formula, space group, case, method, net Bader charge on Hf in the ground state [e], Hf Bader charge variation ΔQ with respect to the perfect lattice [e]
monoclinic hafnium(IV) oxide, "P2₁/c, no. 14", "N(O)-Ta(Hf) associate, charge 0, on the O site with 4 Hf at 2.14 to 2.25 Å, atom: Hf with 6 O at 2.04 to 2.27 Å and 1 N at 2.17 Å, 2.2 Å from the defect", r2SCAN, 2.61, -0.04